1. Si–C bond cleavage in the low-k organosilicate cluster model Si(OSiH₃)(OH)₂–CH₃ by OH⁻ with N(CH₃)₄⁺ in aqueous solution, 3 further explicit waters, etchant at 1 mol/L, its parts already together, associative path: ωB97M-V/C-PCM//B3LYP-D4 (remark: this method missed its lab check) relative Gibbs energy of the pre-reactive complex (25 °C, separated reactants as zero) -16.5 kJ/mol, relative Gibbs energy of TS1 (Si-O formation, 25 °C, separated reactants taken as zero) 29.7 kJ/mol, ΔG(INT) vs. separated reactants (adduct, 25 °C) 14.6 kJ/mol, ΔG of TS2 vs. separated reactants (Si–C cleavage + H transfer, 25 °C) 109.2 kJ/mol, ΔG of the product complex vs. separated reactants (25 °C) -116.0 kJ/mol
2. aqueous cleavage of the Si-O bond of a Si(OH)-O corner of the Si₄O₆ cage, with H on the other corners (cluster model of SiO₂), by H₃PO₄, 3 further explicit waters, etchant at 1 mol/L, associative path: ωB97M-V/SMD//B3LYP-D4 (remark: this method missed its lab check) relative Gibbs energy of the pre-reactive complex (25 °C, separated reactants as zero) 17.0 kJ/mol, relative Gibbs energy of TS1 (Si-O formation, 25 °C, separated reactants taken as zero) 36.3 kJ/mol, ΔG(INT) vs. separated reactants (adduct, 25 °C) 29.7 kJ/mol, Gibbs free energy ΔG at 25 °C of the second transition state, in which the Si–O bond breaks and H is transferred, referenced to infinitely separated reactants 58.3 kJ/mol, ΔG of the product complex vs. separated reactants (25 °C) -45.8 kJ/mol
3. aqueous reaction between the NH₂O⁻ anion and Si(SiH₃)(OH)₂-H (a cluster analogue of silicon) that breaks the Si–H bond, 3 further explicit waters, etchant at 1 mol/L, associative path: DLPNO-CCSD(T)/CBS//B3LYP-D4 plus ωB97M-V/SMD solvation (remark: this method missed its lab check) relative Gibbs energy of the pre-reactive complex (25 °C, separated reactants as zero) -27.7 kJ/mol, Gibbs energy of activation for TS1 measured from the separated reactants (Si-O formation and H transfer, 25 °C) 11.4 kJ/mol, Gibbs energy change from the separated reactants to the first intermediate (adduct) at 25 °C -11.4 kJ/mol, ΔG_TS2 relative to the free reactants (Si-H breaking, T = 25 °C) 48.7 kJ/mol, ΔG of the second intermediate vs. separated reactants (bond broken, new group bound to the center, 25 °C) 13.4 kJ/mol, ΔG(TS3, H transfer) vs. separated reactants at 25 °C 19.7 kJ/mol
4. Si–N bond scission by aqueous HF/HCl in the SiN_x model cluster Si(OH)₂F-NHSiH₃, 3 further explicit waters, etchant at 1 mol/L, its parts already together, associative path: LC-ωPBE-D3(BJ)/SMD//B3LYP-D4 (remark: this method missed its lab check) relative Gibbs energy of the pre-reactive complex (25 °C, separated reactants as zero) 18.0 kJ/mol, relative Gibbs energy of TS1 (Si-F formation, 25 °C, separated reactants taken as zero) 34.1 kJ/mol, ΔG(INT) vs. separated reactants (adduct, 25 °C) -21.5 kJ/mol, ΔG_TS2 relative to the free reactants (Si-N breaking, T = 25 °C) -5.3 kJ/mol, ΔG of the product complex vs. separated reactants (25 °C) -61.0 kJ/mol
5. aqueous cleavage of the Si-O bond of Si(OH)-O at a corner of the cube Si8O12, whose other corners bear H (a cluster model of SiO2) by F⁻, 3 further explicit waters, etchant at 1 mol/L, associative path: ωB97M-V/SMD//B3LYP-D4 (remark: this method missed its lab check) relative Gibbs energy of the pre-reactive complex (25 °C, separated reactants as zero) 19.8 kJ/mol, relative Gibbs energy of TS1 (Si-F formation, 25 °C, separated reactants taken as zero) 44.5 kJ/mol, ΔG(INT) vs. separated reactants (adduct, 25 °C) 21.6 kJ/mol
6. aqueous oxidation of the Si-Si bond of Si(OH)3-Si(OH)3 (a cluster model of silicon) by peracetic acid, 3 further explicit waters, etchant at 1 mol/L, multistep oxidation: ωB97M-V/SMD//B3LYP-D4 (remark: this method missed its lab check) relative Gibbs energy of the pre-reactive complex (25 °C, separated reactants as zero) 8.4 kJ/mol, relative Gibbs energy of TS1 (Si-O formation, 25 °C, separated reactants taken as zero) 87.4 kJ/mol, ΔG(INT) vs. separated reactants (adduct, 25 °C) 64.3 kJ/mol, Gibbs free energy change from the separate reactants to transition state 2 (Si–O bond formation, Si–Si and O–O bond rupture, H transfer) at 25 °C 77.1 kJ/mol, ΔG of the product complex vs. separated reactants (25 °C) -593.6 kJ/mol
7. aqueous Sc(OH)F(H₂O)-OSc(OH)₂(H₂O) + HF₂⁻ reaction (Sc–O cleavage, Sc₂O₃ cluster model), 3 further explicit waters, etchant at 1 mol/L, a path on which the metal first binds the new group: ωB97M-V/C-PCM//B3LYP-D4 (remark: this method missed its lab check; includes the metal's uptake of water; the metal may hold too few waters; forms with a further bridge, which can be much lower, were left out) relative Gibbs energy of the pre-reactive complex (25 °C, separated reactants as zero) -110.4 kJ/mol, relative Gibbs energy of TS1 (Sc-F formation, 25 °C, separated reactants taken as zero) -93.9 kJ/mol, relative free energy of TS2 at 25 °C (Sc-F bond formation, separated reactants taken as zero) -121.3 kJ/mol, Gibbs free energy of the third intermediate (bond intact, new non-water ligand on the metal) relative to the separated reactants at 25 °C -136.2 kJ/mol
8. hydrolysis of the B-O bond of [BF₃-OSiH₃]⁻, a cluster model of borosilicate glass, in water, 3 further explicit waters, in pure water, direct path with no adduct: PBE0-D3(BJ)/SMD//B3LYP-D4 (remark: this method missed its lab check) relative Gibbs energy of the pre-reactive complex (25 °C, separated reactants as zero) 14.1 kJ/mol, Gibbs energy of the transition state relative to the separated reactants (B-O forms and B-O breaks, 25 °C) 161.5 kJ/mol, ΔG of the product complex vs. separated reactants (25 °C) 22.0 kJ/mol
9. Ge–H oxidation in GeH₂(SiH₃)–H (SiGe model cluster) by ClO⁻(aq), 3 further explicit waters, etchant at 1 mol/L, one-step oxidation: ωB97M-V/C-PCM//B3LYP-D4 (remark: this method missed its lab check) relative Gibbs energy of the pre-reactive complex (25 °C, separated reactants as zero) 40.3 kJ/mol, Gibbs energy of the transition state relative to the separated reactants (Ge-O forms, H-O forms, Ge-H breaks and O-Cl breaks, 25 °C) 134.1 kJ/mol, ΔG of the product complex vs. separated reactants (25 °C) -314.4 kJ/mol
10. the aqueous cleavage of the Si-N bond of Si(NH2)2(OH)-NHSiH3 (a cluster model of silicon nitride) by acid hydrolysis with H3O⁺, 1 further explicit water, etchant at 1 mol/L, associative path: ωB97M-V/C-PCM//B3LYP-D4 (remark: this method missed its lab check; with so few waters the separated reactants lie too high, so the etchant seems too reactive) relative Gibbs energy of the pre-reactive complex (25 °C, separated reactants as zero) -54.3 kJ/mol, relative Gibbs energy of TS1 (Si-O formation, 25 °C, separated reactants taken as zero) -40.9 kJ/mol, Gibbs energy change from the separated reactants to the first intermediate (adduct) at 25 °C -42.7 kJ/mol, free energy of the second transition state (2 hydrogen transfers) with respect to the isolated reactants at 25 °C -14.9 kJ/mol, Gibbs free energy change from the separated reactants to the second intermediate, an adduct, at 25 °C -107.6 kJ/mol, ΔG‡ of TS3 (step with 2 H transfers) with respect to the separated reactants at 25 °C -4.8 kJ/mol
11. neutral hydrolysis of the Ge–N bond of GeF₃-NH₂ (a model cluster for the oxidized germanium nitride surface) in water, 3 further explicit waters, in pure water, associative path: DLPNO-CCSD(T)/CBS//B3LYP-D4 plus ωB97M-V/SMD solvation (remark: this method missed its lab check) relative Gibbs energy of the pre-reactive complex (25 °C, separated reactants as zero) 27.9 kJ/mol, Gibbs energy change from the separated reactants to the first intermediate (adduct) at 25 °C -5.1 kJ/mol, Gibbs free energy of the second transition state (H transfer) relative to the separated reactants at 25 °C 3.7 kJ/mol, Gibbs free energy change from the separated reactants to the second intermediate, an adduct, at 25 °C -4.5 kJ/mol, ΔG‡ of TS3 (step with 2 H transfers) with respect to the separated reactants at 25 °C 2.1 kJ/mol, ΔG(INT3, adduct) vs. separated reactants at 25 °C -41.4 kJ/mol
12. oxidation of the Si–H bond in SiH₂(OH)-H by H₂O₂ in aqueous solution, 3 further explicit waters, etchant at 1 mol/L, multistep oxidation: ωB97M-V/SMD//B3LYP-D4 (remark: this method missed its lab check) relative Gibbs energy of the pre-reactive complex (25 °C, separated reactants as zero) 23.2 kJ/mol, ΔG(INT) vs. separated reactants (adduct, 25 °C) 76.8 kJ/mol, ΔG(TS2) vs. separated reactants (O–H formation, Si–H and O–O scission, H transfer, 25 °C) 116.4 kJ/mol, ΔG of the product complex vs. separated reactants (25 °C) -427.1 kJ/mol
13. splitting of the Zr–N bond of ZrF₃-NH₂ (a molecular model of the oxidised surface of zirconium nitride) on reaction with HCl in water, 3 further explicit waters, etchant at 1 mol/L, its parts already together, a path on which the metal first binds the new group: r2SCAN-D4/SMD//B3LYP-D4 (remark: this method missed its lab check; includes the metal's uptake of water; the metal may hold too few waters) relative Gibbs energy of the pre-reactive complex (25 °C, separated reactants as zero) -163.0 kJ/mol, relative Gibbs energy of TS1 (Zr-Cl formation, 25 °C, separated reactants taken as zero) -130.5 kJ/mol, intermediate free energy referenced to the free reactants (bond not yet broken, entering group other than water bonded to the metal, 25 °C) -158.6 kJ/mol, Gibbs free energy ΔG at 25 °C of the second transition state, in which the Zr–N bond breaks and H is transferred, referenced to infinitely separated reactants -116.3 kJ/mol, ΔG of the product complex vs. separated reactants (25 °C) -171.6 kJ/mol
14. the aqueous cleavage of the Si-N bond of Si(NHSiH3)3-NH2 (a cluster model of silicon nitride) by NH2O⁻, 3 further explicit waters, etchant at 1 mol/L, associative path: ωB97M-V/SMD//B3LYP-D4 (remark: this method missed its lab check) relative Gibbs energy of the pre-reactive complex (25 °C, separated reactants as zero) 10.7 kJ/mol, Gibbs energy of activation for TS1 measured from the separated reactants (Si-O formation and H transfer, 25 °C) 57.5 kJ/mol, Gibbs energy change from the separated reactants to the first intermediate (adduct) at 25 °C 27.7 kJ/mol, Gibbs free energy of the second transition state (H transfer) relative to the separated reactants at 25 °C 40.5 kJ/mol, Gibbs free energy change from the separated reactants to the second intermediate, an adduct, at 25 °C 6.5 kJ/mol
15. water attack on the SiN_x model cluster Si(NH₂)₃-NH₂ in the aqueous phase with rupture of the Si–N bond, 2 further explicit waters, in pure water, associative path: DLPNO-CCSD(T)/CBS//B3LYP-D4 plus ωB97M-V/SMD solvation (remark: this method missed its lab check) relative Gibbs energy of the pre-reactive complex (25 °C, separated reactants as zero) 19.9 kJ/mol, relative Gibbs energy of TS1 (Si-O formation, 25 °C, separated reactants taken as zero) 89.5 kJ/mol, ΔG(INT) vs. separated reactants (adduct, 25 °C) -0.4 kJ/mol, ΔG_TS2 relative to the free reactants (Si-N breaking, T = 25 °C) 4.0 kJ/mol, ΔG of the product complex vs. separated reactants (25 °C) -41.8 kJ/mol
16. the aqueous cleavage of the Si-N bond of SiF3-NHSiH3 (a cluster model of silicon nitride) by F⁻, 6 further explicit waters, etchant at 1 mol/L, associative path: LC-ωPBE-D3(BJ)/SMD//B3LYP-D4 (remark: this method missed its lab check) relative Gibbs energy of the pre-reactive complex (25 °C, separated reactants as zero) 10.4 kJ/mol, relative Gibbs energy of TS1 (Si-F formation, 25 °C, separated reactants taken as zero) 21.3 kJ/mol, Gibbs energy change from the separated reactants to the first intermediate (adduct) at 25 °C -30.4 kJ/mol, relative free energy of TS2 at 25 °C (Si-O bond formation, separated reactants taken as zero) -1.8 kJ/mol, Gibbs free energy change from the separated reactants to the second intermediate, an adduct, at 25 °C -9.4 kJ/mol, ΔG(TS3, H transfer) vs. separated reactants at 25 °C -3.1 kJ/mol
17. Si–O bond cleavage in Si(OSiH₃)(OH)₂-OSiH₃ (a cluster model of SiO₂) by H₃PO₄ in aqueous solution, 1 further explicit water, etchant at 1 mol/L, associative path: ωB97M-V/C-PCM//B3LYP-D4 (remark: this method missed its lab check) relative Gibbs energy of the pre-reactive complex (25 °C, separated reactants as zero) 12.8 kJ/mol, relative Gibbs energy of TS1 (Si-O formation, 25 °C, separated reactants taken as zero) 41.1 kJ/mol, Gibbs energy change from the separated reactants to the first intermediate (adduct) at 25 °C 35.3 kJ/mol, Gibbs free energy of the second transition state (H transfer) relative to the separated reactants at 25 °C 82.6 kJ/mol, Gibbs free energy change from the separated reactants to the second intermediate, an adduct, at 25 °C 60.2 kJ/mol, ΔG‡ for Si-O bond cleavage via TS3 measured from the separated reactants at 25 °C 59.1 kJ/mol
18. Si-C bond breaking by the HF/H₃O⁺ pair in the water-solvated Si(OSiH₃)₂(OH)-CH₃ cluster model of a low-dielectric-constant organosilicate, 3 further explicit waters, etchant at 1 mol/L, its parts already together, associative path: LC-ωPBE-D3(BJ)/SMD//B3LYP-D4 (remark: this method missed its lab check) relative Gibbs energy of the pre-reactive complex (25 °C, separated reactants as zero) 24.2 kJ/mol, free energy of TS1 with respect to the isolated reactants at 25 °C (Si–F formation with 3 H transfers) 75.3 kJ/mol, ΔG(INT) vs. separated reactants (adduct, 25 °C) 45.2 kJ/mol, Gibbs free energy of TS2 (Si–C bond cleavage with 2 H transfers) relative to the separated reactants at 25 °C 166.2 kJ/mol, ΔG of the product complex vs. separated reactants (25 °C) -77.8 kJ/mol
19. aqueous WO₂(OH)-OWO₂OH + HF₂⁻ reaction (W–O cleavage, WO₃ cluster model), 1 further explicit water, etchant at 1 mol/L, a path on which the metal first binds the new group: r2SCAN-D4/SMD//B3LYP-D4 (remark: this method missed its lab check; includes the metal's uptake of water; the metal may hold too few waters; with so few waters the separated reactants lie too high, so the etchant seems too reactive; forms with a further bridge, which can be much lower, were left out) relative Gibbs energy of the pre-reactive complex (25 °C, separated reactants as zero) -28.8 kJ/mol, Gibbs energy change at 25 °C from the separated reactants to the first intermediate (bond uncleaved, metal bearing a new group other than water) -69.4 kJ/mol, ΔG(separated reactants → TS2) for W–F bond formation with transfer of H at 25 °C -42.8 kJ/mol, Gibbs free energy change at 25 °C from the separated reactants to the second intermediate, with the bond intact and a new non-water ligand on the metal center -89.3 kJ/mol, ΔG‡ for W-O bond cleavage via TS3 measured from the separated reactants at 25 °C -57.0 kJ/mol, ΔG of the product complex vs. separated reactants (25 °C) -73.2 kJ/mol
20. Sc–N bond cleavage in Sc(OH)F(H₂O)-NHSc(OH)₂(H₂O) (a cluster model of ScN) by F⁻ in aqueous solution, 3 further explicit waters, etchant at 1 mol/L, a path on which the metal first binds the new group: ωB97M-V/SMD//B3LYP-D4 (remark: this method missed its lab check; includes the metal's uptake of water; the metal may hold too few waters; forms with a further bridge, which can be much lower, were left out) relative Gibbs energy of the pre-reactive complex (25 °C, separated reactants as zero) -59.8 kJ/mol, relative Gibbs energy of TS1 (Sc-F formation, 25 °C, separated reactants taken as zero) -35.6 kJ/mol, intermediate free energy referenced to the free reactants (bond not yet broken, entering group other than water bonded to the metal, 25 °C) -86.9 kJ/mol, Gibbs free energy ΔG at 25 °C of the second transition state, in which the Sc–N bond breaks and H is transferred, referenced to infinitely separated reactants -40.4 kJ/mol, ΔG of the product complex vs. separated reactants (25 °C) -146.8 kJ/mol
21. Si–Ge bond oxidation by aqueous H₂O₂/NH₃ in the Si(GeH₃)₂(OH)-GeH₃ cluster model of SiGe, 3 further explicit waters, etchant at 1 mol/L, its parts already together, multistep oxidation: LC-ωPBE-D3(BJ)/SMD//B3LYP-D4 (remark: this method missed its lab check) relative Gibbs energy of the pre-reactive complex (25 °C, separated reactants as zero) 15.5 kJ/mol, relative Gibbs energy of TS1 (Si-O formation, 25 °C, separated reactants taken as zero) 75.5 kJ/mol, ΔG(INT) vs. separated reactants (adduct, 25 °C) 44.9 kJ/mol, G(TS2) − G(separated reactants) at 25 °C (TS2: Ge–O formation, Si–Ge and O–O cleavage, H transfer) 83.2 kJ/mol, ΔG of the product complex vs. separated reactants (25 °C) -426.1 kJ/mol
22. aqueous OH⁻-mediated cleavage of Si-B in SiF₃-BH₃⁻, a cluster mimicking B-doped silicon, 3 further explicit waters, etchant at 1 mol/L, associative path: ωB97M-V/SMD//B3LYP-D4 (remark: this method missed its lab check; continuum solvation is poor at so high a charge) relative Gibbs energy of the pre-reactive complex (25 °C, separated reactants as zero) 40.2 kJ/mol, relative Gibbs energy of TS1 (Si-O formation, 25 °C, separated reactants taken as zero) 65.2 kJ/mol, Gibbs energy change from the separated reactants to the first intermediate (adduct) at 25 °C 24.8 kJ/mol, Gibbs free energy of the second transition state (H transfer) relative to the separated reactants at 25 °C 114.9 kJ/mol, Gibbs free energy change from the separated reactants to the second intermediate, an adduct, at 25 °C 17.5 kJ/mol, ΔG(TS3, H transfer) vs. separated reactants at 25 °C 19.3 kJ/mol
23. Sc–N bond cleavage in Sc(OH)₂(H₂O)-NHSc(OH)₂(H₂O) (a cluster model of ScN) by F⁻ in aqueous solution, 3 further explicit waters, etchant at 1 mol/L, a path on which the metal first binds the new group: r2SCAN-D4/SMD//B3LYP-D4 (remark: this method missed its lab check; includes the metal's uptake of water; the metal may hold too few waters; forms with a further bridge, which can be much lower, were left out) relative Gibbs energy of the pre-reactive complex (25 °C, separated reactants as zero) -51.5 kJ/mol, relative Gibbs energy of TS1 (Sc-F formation, 25 °C, separated reactants taken as zero) -20.5 kJ/mol, ΔG of the product complex vs. separated reactants (25 °C) -141.3 kJ/mol
24. aqueous Si(OSiH₃)F₂-OSiH₃ + OH⁻ reaction (Si–O cleavage, SiO₂ cluster model), 6 further explicit waters, etchant at 1 mol/L, associative path: LC-ωPBE-D3(BJ)/SMD//B3LYP-D4 (remark: this method missed its lab check) relative Gibbs energy of the pre-reactive complex (25 °C, separated reactants as zero) 32.6 kJ/mol, Gibbs energy of activation for TS1 measured from the separated reactants (Si-O formation and H transfer, 25 °C) 42.4 kJ/mol, Gibbs energy change from the separated reactants to the first intermediate (adduct) at 25 °C -51.7 kJ/mol, relative free energy of TS2 at 25 °C (Si-O bond formation, separated reactants taken as zero) -5.9 kJ/mol, Gibbs free energy change from the separated reactants to the second intermediate, an adduct, at 25 °C -19.0 kJ/mol, ΔG‡ of TS3 (step with 2 H transfers) with respect to the separated reactants at 25 °C 12.3 kJ/mol